| formula | symmetry | case | method | remark | result |
|---|---|---|---|---|---|
| amorphous Ga2O3 (a-Ga2O3) | - | O atom (bonded to 4 Ga; to 3 Ga without the defect; 2.65 Å from the defect) at interstitial H (charge -1; as a hydroxyl; nearest metals Ga at 2.4 Å, Ga at 2.4 Å, Ga at 2.8 Å, Ga at 3.2 Å and Ga at 3.4 Å) | DFT-r2SCAN | not checked against measurements; a learned potential made the glass; metals trap two of the electrons, and in HSE06 such forms are almost never as stable as charge +1; includes a lasting rearrangement of the glass; without the cell's charged background, about 0.2 eV higher per unit of positive charge; with the core hole its sign may differ | O 1s XPS binding energy shift (initial-state approximation) referenced to the mean of all O sites in the defect-free film -0.03 eV; initial-state contribution to the O 1s binding energy shift, referenced to the same atom with no defect present -0.06 eV |
| the reaction CH2NH2* → CHNH2* + H* on Al-terminated Al3Ti(110) | - | - | harmonic transition-state theory on optB88-vdW//rev-vdW-DF2 | the same calculation in rev-vdW-DF2 missed its lab check on barriers | log10(k1/s⁻¹), forward step, T = 200 °C 3.3; log10(k1/s⁻¹), forward step, T = 300 °C 4.9; log10(k1/s⁻¹), forward step, T = 400 °C 6.1; log10(k_rev/s⁻¹) at 300 °C, per site at unit coverages 10.2 |
| removal of one neutral hydrogen atom from a free, rearranged WH5⁺ ion to leave WH4⁺ | - | - | ωB97M-V//ωB97X-D3(BJ) | not checked against measurements | 0 K dissociation energy 2.67 eV |
| gaseous La(iPrCp)2 | - | name: bis(isopropylcyclopentadienyl)lanthanum | r2SCAN-D4//ωB97X-D3(BJ) | not checked against measurements | ionisation energy (vertical) 4.51 eV; first adiabatic ionization energy (cation relaxes to a rearranged structure) 4.22 eV |
| IrSi | #62 | one C atom captured by the Ir monovacancy, C coordinated by 3 Si and 1 Ir, vacancy formation energy included, C from CH4 releasing H2, removed Ir referenced to elemental Ir | DFT-r2SCAN | not checked against measurements | energy of solution ΔE_sol (ZPE not included) 5.20 eV; heat of solution with zero-point correction 4.65 eV |
| Sn at the coincidence interface of Cu(111) with Ta-terminated trigonal Ta2N(0001) | - | substituting for Cu 1.0 Å from the interface plane, one solute atom per 0.72 nm², matched at 13:9 surface cells, rotated by 13.9°, Ta2N strained by -1.2% and -1.2% | DFT-r2SCAN | not checked against measurements; an idealized interface, with no sites tried inside the Ta2N | E_seg relative to a substitutional site in bulk Cu (negative if bound) -0.14 eV |
| loss of one H atom from adsorbed CHCOH to the Ru(10-15) surface, leaving CCOH* and H* | - | - | RPBE//rev-vdW-DF2 | not checked against measurements | surface reaction energy ΔE, each adsorbate in its own cell -0.51 eV |
| bare C54-TiSi2(001) | - | surface Ti atom (bonded to 8 Si, and to F of the adsorbate; 2.1 Å below the adsorbate-free surface's top heavy atom) beside intact adsorbed MoF6, coverage 0.64 per nm² | RPBE ΔSCF on r2SCAN+rVV10 geometries | its lab check passed, but had no case like this; the thin slab distorts; the surface is metastable, as it has a lower form; partly dissociated, with a bond stretched by over 18%; at best metastable, as a reacted form is lower; a bond of the surface opens | Ti 2p3/2 chemical shift referenced to the substrate's own Ti 2p3/2 line 0.56 eV |
| amorphous multicomponent oxide with In, Ga and Zn cations in a mole ratio of 5:1:3 | - | O atom (neighbours Zn at 2.07 Å (which has 4 O), In at 2.09 Å (6 O), In at 2.11 Å (6 O), In at 2.20 Å (5 O); 2.5 Å from the defect) at interstitial H (charge -1; as H on metal; nearest metals Zn at 1.7 Å, In at 2.0 Å, In at 3.0 Å, Zn at 3.1 Å and In at 3.5 Å) | HSE06 ΔSCF on r2SCAN geometries | not checked against measurements; a learned potential made the glass; usually not the lowest form at this charge; without the cell's charged background, about 0.2 eV higher per unit of positive charge | EB(O 1s) − ⟨EB(O 1s, defect-free film)⟩ -0.66 eV |
| Al vacancy on Al/Y-terminated D019 Al3Y(10-10) | - | ideal surface with the energetically preferred termination | RPBE | the same calculation in r2SCAN missed its lab check on pure metals' adatoms | energy barrier to migration parallel to [001] 0.82 eV; ΔEf + ΔEm for diffusive transport along [001], stoichiometric crystal at 300 °C 1.89 eV |
| SiBCN glass (H atomic fraction 8%, model stoichiometry Si28B24N54C8H10) | - | reaction B-C + H2 → B-H + H-C of one molecule with one B-C bond, at one 1.55 Å bond picked as typical, with the attacked B bonded to 2 N and 1 C, and the leaving C to 2 B and 2 Si at angles of 99°, 111° and 118° to the bond, in the product | r2SCAN+rVV10 | the glass is a bond-switching model | QTAIM charge of the attacked B center 2.13 e; QTAIM charge of the leaving C atom -2.11 e; Bader effective charge of the attacking H atom from the molecule -0.62 e; Bader effective charge of the H atom that undergoes transfer 0.00 e |
| InP | - | missing In atom, charge 0, spin 1/2, about Cs symmetry, nucleus: In with 3 P at 2.59 to 2.60 Å, with the most spin | PBEsol on HSE06 geometries | a lower, rearranged state exists; the state is in doubt | Voronoi atomic spin population ρ 0.295 electrons |
| Al | Fm-3m | cleavage through a sheet of Pd on Al sites in the (111) plane, 3.63 Pd per nm² or 1 per 4 primitive cells of the plane, neutral cell, cut between atomic planes 2.30 Å apart | DFT-r2SCAN | not checked against measurements | energy per unit cross-sectional area to cleave into two relaxed surfaces 1.837 J m-2 |
| monoclinic ZrO2, space group P21/c, with Lu on 12.5% and Nb on 12.5% of cation sites | - | cell and ions relaxed to zero stress, single Zr24Lu4Nb4O64 SQS cell | DFT-r2SCAN | not checked against measurements | total energy relative to the ferroelectric orthorhombic phase (Pca21) -38.0 meV per formula unit |
| EtOH adsorbed on TiN(111), with a full layer of O in the places of the next N, and H on one O in three | - | coverage 1.08 per nm², intact | r2SCAN+rVV10 | an idealized termination | smallest H-acceptor separation among surface-donated O-H···O hydrogen bonds 1.63 Å; largest change in d(O–H) from the free to the adsorbed molecule 0.016 Å; largest change in d(C–O) from the free to the adsorbed molecule 0.013 Å |
| self-trapped holes (peroxide, charge state +2) in amorphous Ga-Zn-O (Ga:Zn = 1:5) | - | on atoms up to a few Å from a valence-band-edge O atom initially bound to Zn (1.89 Å), Zn (1.90 Å) and Zn (1.92 Å) | HISS | a learned potential made the glass; not checked against measurements, and a related check on crystals missed; one site in one model | transition level (2+/0) below Ec 2.35 eV; transition level (2+/0) above Ev 1.15 eV |